Calculated properties

Ga5Al2N7 (Imm2), As substituting for N (site 4 of 4), 2.86% As | DFT-HSE06 | calculated largest eigenvalue gap in the neighborhood of the Fermi level 2.783 eV | calculated highest occupied to lowest unoccupied eigenvalue gap 2.783 eV
ZrScMg (P4/nmm), neutral Zr_Sc, 24-atom cell, μi = μi(pure element) | OFR2 (remark: doubtful: it includes the strain energy of another functional's geometry) | defect formation energy 0.12 eV
ScNiP (Pnma), (001) surface, 7.0 Å film | WC | near-Fermi-level density of states (DOS, window half-width ≈ 0.2 eV) 0.657 states/eV per atom
CdZn3S3Te (Cm), (010) surface, 7.9 Å film | HSE12s | ionisation energy 6.31 eV
Ta5Au (Cmmm), (100) surface, 6.9 Å film | HISS | work function φ 4.28 eV
V7Pt (Im-3m), Cu substituting for Pt, 1 in 4 | DFT-r2SCAN | energy of substitution 2.45 eV
lead diselenide (I4/mcm), W_Pb, substitution level 1/8 | DFT-PBEsol | unit cell dimension a 6.302 Å | c 7.584 Å | ⟨d⟩ from the doped site to its 8 NNs 2.661 Å | relative change in volume per atom -4.230 %
InMg2NaSe4 (I-42m), (100) facet, 15.6 Å thick | DFT-r2SCAN | ionisation energy 5.71 eV
RuPbTeO6 (P312), neutral Li_i, supercell of 27 atoms | DFT-r2SCAN | net magnetic moment of the simulation cell (spin only) 5 μB | largest atomic spin magnetic moment 1.111 μB
In2La4O (I4/mmm), (100) facet, 12.2 Å thick | r2SCAN+D3(BJ) | E_surf 1.04 J/m^2
MoWNbSe6 (Cm), Bi_Se (site 3 of 6), substitution level 1/18 | r2SCAN+D3(BJ) | unit cell dimension a 13.27 Å | unit cell dimension b 3.344 Å | c 10.10 Å | ⟨d⟩ from the doped site to its 3 NNs 2.922 Å | relative change in volume per atom 1.781 %
RbGeFBr2 (P21/m), Bi_Ge, substitution level 1/6 | DFT-PBEsol | calculated largest eigenvalue gap in the neighborhood of the Fermi level 1.828 eV | calculated highest occupied to lowest unoccupied eigenvalue gap 0.647 eV
Te2Se (R3m), free-standing 2D crystal, 4L | r2SCAN+D3(BJ) | cleavage energy 0.43 J/m^2
Ta4WC2N3 (Cm), neutral Ta vacancy (next to 4 C and 2 N), 30-atom cell | r2SCAN+SOC | near-Fermi-level density of states (DOS, window half-width ≈ 0.4 eV) 0.315 states/eV per atom
InIr8La3 (R3m), Ga_In, substitution level 1/4 | DFT-HSE06 | energy of substitution -0.07 eV
ζ-Sn3Cu10 (P63/m) | WC | near-Fermi-level density of states (DOS, window half-width ≈ 0.4 eV) 0.223 states/eV per atom
Ir8BaP4 (P-1), As_P, substitution level 1/8 | r2SCAN+SOC (remark: doubtful: it includes the strain energy of another functional's geometry) | energy of substitution 1.02 eV
Ga2PtZr (Pnma), (001) facet, 14.8 Å thick | MACE-MPA-0 (machine-learned potential) | E_surf 1.57 J/m^2
CuRh4Hf5 (P4/mmm), (110) facet, 4.6 Å thick | DFT-PBEsol | E_surf 1.75 J/m^2
ordered Cd0.25Zn0.75O (I-42m), (100) facet, 11.7 Å thick | DFT-r2SCAN | ionisation energy 6.54 eV
Mg4ScZn5 (P4/mmm), (101) surface, 12.8 Å film | MACE-MPA-0 (machine-learned potential) | E_surf 0.94 J/m^2
diiron silicide (P-3m1), (11-20) facet, 3.9 Å thick | DFT-HSE06 | near-Fermi-level density of states (DOS, window half-width ≈ 0.2 eV) 0.299 states/eV per atom | spin polarisation of the electronic states near the Fermi level -12.60 % | largest atomic spin magnetic moment 2.983 μB
monoclinic TiNi, (001) facet, 13.9 Å thick | PET-OMat-S (machine-learned potential) | E_surf 1.63 J/m^2
Ni3PtSi2 (P4mm), neutral V_Si (next to 8 Ni and 1 Pt), 24-atom cell, μi = μi(pure element) | DFT-r2SCAN | defect formation energy 3.21 eV
Al10Ga2As7PSb4 (Cm) | DFT-PBEsol | density ρ 4.064 g/cc | average nearest-neighbor distance ⟨dNN⟩ 2.493 Å | unit cell dimension a 41.23 Å | unit cell dimension b 4.118 Å | c 7.093 Å | β (conventional cell) 99.89 °
ordered NbWS2.5Te1.5 (P3m1) | DFT (LDA) | near-Fermi-level density of states (DOS, window half-width ≈ 0.4 eV) 0.491 states/eV per atom
HfGa2-type Al2Ti, (001) facet, 18.1 Å thick | DFT-r2SCAN | work function φ 4.34 eV
AlCo2SiGe (Cm) | DFT-r2SCAN | near-Fermi-level density of states (DOS, window half-width ≈ 0.4 eV) 0.345 states/eV per atom | mixing enthalpy with respect to P-3m1 Co2AlSi2 and P-3m1 Co2AlGe2 14.12 meV/atom
InGa2Al3Sb6 (Cm), Si substituting for Ga (site 2 of 2), 1 in 6 | mBEEF | calculated largest eigenvalue gap in the neighborhood of the Fermi level 0.472 eV | calculated highest occupied to lowest unoccupied eigenvalue gap 0.000 eV
cotunnite HfO2 (Pnma), Sr substituting for Hf, 1 in 16 | DFT (LDA) (remark: doubtful: it includes the strain energy of another functional's geometry) | energy of substitution 8.09 eV
Cr3Ge (Pm-3n), Zn substituting for Cr, 1 in 24 | DFT-r2SCAN | energy of substitution 1.39 eV
Zn3Rh2Y (P6/mmm), Li_Zn, substitution level 1/18 | N12 | energy of substitution 0.72 eV